{"formula": "Si: silicon with 1 Cu and 2 H added, and 1 Si removed, in charge state −1, structure 2839a0", "xc": "PBEsol", "E_rel (start = 0) [eV]": 0.02}